Computed values

* rhombohedral Au<sub>3</sub>GeSr<sub>2</sub> in R-3m: r2SCAN+rVV10 formation energy from the elements -0.58 eV per atom
* zinc-blende ZnSe in F-43m: PET-OMat-S (machine-learned potential) average κ<sub>L</sub> at room temperature 15.88 W m-1 K-1, orientation-averaged phonon thermal conductivity at room temperature for isotopically pure material 16.73 W m-1 K-1 [experimental value: thermal conductivity 19 W/(m K) (sphalerite)]